Calculated properties

Within r2SCAN, Liᵢ diffusion in hexagonal Hf (P6₃/mmc) (remark: this method missed its lab check) is found to have a height of the highest saddle point above the substitutional configuration of the diffusing atom of 2.23 eV.

The reaction Si-Si + HCl → Si-Cl + H-Si of one molecule with one Si-Si bond in hydrogenated amorphous silicon, with 10% H (modelled as H12Si108) (at one 2.29 Å bond picked for a low transition state, with the attacked Si bonded to 4 Si, and the leaving Si to 4 Si at angles of 62°, 111° and 138° to the bond) was studied in r2SCAN on r2SCAN+rVV10 geometries (remark: the same calculation in r2SCAN+rVV10 missed its lab check on reaction energies; a learned potential made the glass; other bonds change too; some cells of the glass have a lower form; the attacked bond doesn't fully break), where its reaction energy relative to the gas-phase molecule and the pristine glass (negative = exothermic) equals -0.62 eV.

Within DD-r2SCAN, nickel at the hafnium position in hafnon (HfSiO₄) (lowest-energy configuration for each charge state) (remark: the supercell may bias an open shell's anisotropy; not checked against measurements) is found to have an algebraically smallest eigenvalue of P_ij, the elastic dipole tensor, in the -2 charge state with E_F at the valence-band edge (positive if the crystal expands) of 1.3 eV, a second-largest principal value of the elastic dipole tensor P_ij at q = -2 with the Fermi level at the valence band edge (positive sign for expansion) of 1.5 eV and a highest principal component of the elastic dipole tensor, P_max (charge state -2, Fermi level at the valence band maximum, positive for expansion of the host) of 10.6 eV.

wurtzite GaN with Zn on 25% of the cation sites and Sn on 25% of the cation sites (stress-free, one quasi-random Ga24Zn12Sn12N48 cell) was studied in HSE06 (remark: not checked against measurements), where its thickness-extensional coupling factor squared, k_t² equals 2.7 %.

Within HSE06, La on Zr's site next to Y on Zr's site in monoclinic ZrO2 (P21/c) (charge -1, spin 1/2, about C1 symmetry, nucleus: La with 7 O at 2.26 to 2.45 Å, part of the defect, 2.31 Å from the atom with the most spin) (remark: this charge is never the stable one; the isotropic part lacks core polarization) is found to have an eigenvalue of the ¹³⁹La hyperfine interaction tensor with the smallest absolute value of 112 MHz, a ¹³⁹La A-tensor principal component (intermediate in magnitude) of 113 MHz and an eigenvalue of the ¹³⁹La hyperfine interaction tensor with the largest absolute value of 263 MHz.

Within rev-vdW-DF2, atomic H adsorbed on Si-terminated CoSi2(111) precovered with 2.7 Me-amd per nm² (1.49 nm² cell, Me-amd: N,N'-dimethylacetamidinate) (remark: the layer rearranges into a lower form than its reference) is found to have a Bader charge on the adsorbate (net) of -0.38 e, a Δφ on adsorption of -0.03 eV and a highest unscaled harmonic adsorbate frequency ω_max of 1632 cm^-1.

the protolytic elimination of HCl from HfCl₂I₂ + HI to form HfClI₃ in the gas phase was studied in CCSD(T)//ωB97X-D3(BJ) (remark: the same calculation in ωB97M-V missed its lab check on transition metals' reaction enthalpies), where its enthalpy change from reactants to products at 298 K equals 10.9 kJ mol⁻¹.

aqueous [Rh(NH3)2(H2O)4]³⁺ (octahedral, singlet) was studied in B3LYP-D4/C-PCM with 12 explicit outer waters, where its average Rh–N(NH₃) bond distance equals 2.034 angstrom, its average rhodium–water bond length equals 2.083 angstrom, its number of hydrogen bonds donated to outer-sphere water molecules equals 11 and its number of H-bonds accepted from outer-shell waters equals 2.

An interstitial copper atom complexed with calcium at the aluminum position in α-Al₂O₃ (R-3c) (charge -1, spin 1/2, about C3 symmetry, nucleus: O with 3 Al at 1.79 to 1.88 Å and 1 Cu at 2.10 Å, 2.46 Å from the atom with the most spin, mean of 3 alike) was studied in DD-PBE0 on HSE06 geometries (remark: this charge is never the stable one), where its ¹⁷O isotropic hyperfine coupling constant equals -166 MHz, its ¹⁷O anisotropic HFCC A_aniso (A∥ = A_iso + 2A_aniso) equals -14.5 MHz and its net unpaired spin inside the atomic Voronoi polyhedron equals 0.102 electrons.

Within HSE06, a Si atom (bonded to 4 O at 1.53 to 1.69 Å; 1.5 Å from the defect's centre; 4.0 Å into the amorphous SiO2 from the interface) at an O dangling bond (backed by one Si) (charge -1; 5.5 Å into the amorphous SiO2 from the interface) in a stack of Si₀.₅Ge₀.₅(001)/SiO₂ heterostructure with the Si₀.₅Ge₀.₅ epitaxially strained to Si (remark: one small model of the interface; the alloy is an ordered stand-in) is found to have a silicon partial atomic charge (IAO scheme, ground state) of 1.72 e.

The reaction As(CH3)3(g) → As(CH3)2* + CH3* (dissociative adsorption) at the two atoms of one dimer (bare As and bare As) on GaAs (001) (clean, c(4x4) beta reconstruction) (site: central dimer of a block, cell area: 1.28 nm²) was studied in r2SCAN+rVV10 (remark: the saddle covers only part of the step; the saddle may be that of another motion), where its zero-point correction to E_a from the adsorbed state equals -0.18 eV and its zero-point vibrational energy (ZPVE) correction to the TS energy, relative to the separated reactants equals -0.16 eV.

Zr migration by the vacancy mechanism in Ti5Si3 (P63/mcm) (on Ti's site, paired with a vacancy of Ti) was studied in r2SCAN (remark: this method missed its lab check; a structure wasn't relaxed in its final electronic state), where its activation energy of diffusion at a fixed vacancy concentration equals 2.92 eV.

Within r2SCAN, a Ga atom (bonded to 4 O; 2.93 Å from the defect) at an O vacancy (charge +2; the missing O was bonded to 1 In and 2 Ga; nearest metals Ga at 1.8 Å, In at 1.9 Å, Ga at 2.9 Å, Ga at 3.2 Å and In at 3.7 Å) in non-crystalline In-Ga oxide of metal composition In:Ga = 1:1 (remark: such values missed their lab check; a learned potential made the glass) is found to have a ⁷¹Ga C_Q of -13.3 MHz and a quadrupolar asymmetry parameter η_Q of 0.48.

Within rev-vdW-DF2, the reaction Zr(CH3CH(CH2)CH3)Cp2Cl* → Zr(CH3C(CH2)CH3)Cp2Cl* + H* on Al-terminated D023-ZrAl3(110) (remark: this method missed its lab check) is found to have a forward activation barrier from the adsorbed reactant of 1.12 eV.

Zn-substituted polar orthorhombic Hf₀.₅Zr₀.₅O₂ with Zn on 3.12% of cation sites and 1.56% of the O sites vacant to compensate it ((111) film, 0% biaxial strain, one Zr₁₆Hf₁₅ZnO₆₃ SQS) was studied in r2SCAN+rVV10, where its average polar distortion amplitude per anion, measured from the fluorite positions equals 0.270 angstrom.

The reaction S(g) → S(surface) on S adsorbed on clean Ag(111), coverage 4.6 nm⁻² (0.86 nm² supercell) was studied in rev-vdW-DF2//r2SCAN+rVV10 (remark: r2SCAN+rVV10 missed its lab check; a rebuilt layer, which a real surface needn't reach), where its average reaction energy from zero to this coverage equals -3.66 eV.

SiCH₂CHCH₂ on (010)-oriented NiSi with a mixed Ni/Si terminating layer (crystal axes chosen so that b < a < c) was studied in rev-vdW-DF2 (remark: this method missed its lab check), where its ΔE_f (vs. CH₄(g), SiH₄(g), H₂(g)) equals 1.19 eV.

The titanium vacancy in anatase (TiO₂) (net magnetization 2 μB (q = 0), 1 μB (q = -1), metastable geometry for q = -1) was studied in HSE06 (remark: one charge is never the lowest (negative U)), where its (0/-) charge transition level above the VBM equals 2.19 eV and its (0/-) charge transition level below the CBM equals 1.48 eV.

CHCCHCCF₂ adsorbed on θ-CuAl₂(101) (Al/Cu-terminated) was studied in r2SCAN+rVV10//rev-vdW-DF2 (remark: the same calculation in rev-vdW-DF2 missed its lab check on binding energies), where its ΔG_ads (harmonic approximation, 200 °C, 10 Pa) equals -1.83 eV, its ΔG_ads (harmonic approximation, 300 °C, 10 Pa) equals -1.50 eV and its ΔG_ads (harmonic approximation, 400 °C, 10 Pa) equals -1.18 eV.

Within HSE06 ΔSCF on r2SCAN+rVV10 geometries, a Si atom (bonded to 3 C and Cl) of intact adsorbed SiMe3Cl on bare Cu2O(111) (coverage 0.81 per nm²) (remark: its lab check passed, but had no case like this; another termination may be more stable; the surface is metastable, as it has a lower form; includes a rearrangement of the slab; at best metastable, as a reacted form is lower; less sure, as electrons probably drifted into a level that the hole pulls down) is found to have a Si 2p3/2 core ionization energy (relative to the vacuum level of the surface with no adsorbate, calibrated using one experimental peak) of 107.07 eV.

cubic TiN (Fm-3m) (sheared along [11-2] on (111), cell otherwise free to relax) was studied in r2SCAN (remark: past the first instability in r2SCAN), where its shear stress (true) at 38.5% applied shear strain equals 49.1 GPa, its shear stress (true) at 42% applied shear strain equals 50.0 GPa, its shear stress (true) at 45.5% applied shear strain equals 50.4 GPa, its shear stress (true) at 49% applied shear strain equals 50.1 GPa and its shear stress (true) at 52.5% applied shear strain equals 49.2 GPa.

Within RPBE//rev-vdW-DF2, atomic Cl adsorbed on Si-terminated C54-TiSi2(111) precovered with 1.7 C6H6 per nm² (1.82 nm² cell) (remark: the same calculation in rev-vdW-DF2 missed its lab check on clean surfaces) is found to have a surface binding energy of the adsorbate, E_b (negative if bound) of -2.93 eV.

Within HSE06 on r2SCAN geometries, a Ga atom (with a share of the trapped electrons; neighbours O at 1.90, 1.94 and 1.99 Å; nearest metal Zn at 2.68 Å; 1.66 Å from the defect) at an O vacancy holding one H (charge -1; as H on metal; the missing O was bonded to 1 In, 1 Ga and 2 Zn; nearest metals Zn at 1.6 Å, Ga at 1.7 Å, Zn at 2.0 Å, In at 2.6 Å and Zn at 3.2 Å) in amorphous In-Ga-Zn-O (In:Ga:Zn = 4:2:3) (remark: such values missed their lab check; a learned potential made the glass; it may ionize in a larger cell; metals trap two of the electrons, and in HSE06 such forms are almost never as stable as charge +1) is found to have a ⁷¹Ga C_Q of -16.4 MHz and a quadrupolar asymmetry parameter η_Q of 0.72.

The band of the C-C stretch of CH bonded to two C, Mo and Pt (mixed with the bend of CH bonded to two C and three Mo; skeletal bend at CH bonded to two C and three Mo; the lower in wavenumber of 2 such; one mode per cell) at the reacting site after the step Pt(MeCp)Me3 → Pt(MeCp)Me2* + Me* on clean (110) surface of molybdenum (1.1 nm² surface cell) was studied in r2SCAN+rVV10 (remark: such values missed their lab check in r2SCAN+rVV10; other bonds also changed, which the equation doesn't show; the product may have lower forms), where its harmonic frequency equals 776 cm^-1.